When Sn3Si6C in Imm2 (+3% biaxial strain in the (001) plane) is calculated with AM05, the density of states within about 0.2 eV of the Fermi level is 0.163 states/eV per atom.